Crystal; Space group; Method; Result
calcium gold aluminum silicide Ca2Au3Al4Si2; Cmmm; r²SCAN; "λ at the reflectance dip 520 nm; reflectivity at the dip wavelength 33 %"
Ba2InBi4 intermetallic; I4/mmm; r2SCAN+rVV10; "number of electrons in occupied 5p states per Ba atom 6.0; occupied Ba 5p band centre relative to E_F -13.72 eV; number of electrons in occupied 5s states per In atom 1.8; occupied In 5s band centre relative to E_F -4.71 eV; number of electrons in occupied 5p states per In atom 1.8; number of electrons in occupied 6s states per Bi atom 1.9"
Y2PdIn intermetallic; P4/mmm; r²SCAN; ρλ product along the least favorable axis 19.5 ×10⁻¹⁶ Ω m²
barium zinc bismuth oxide Ba2Zn2Bi2O; P6_3/mmc; r2SCAN+rVV10; "average Bader volume of Ba 27.7 Å³; average Bader volume of Zn 17.4 Å³; average Bader volume of Bi 43.3 Å³; average Bader volume of O 14.6 Å³"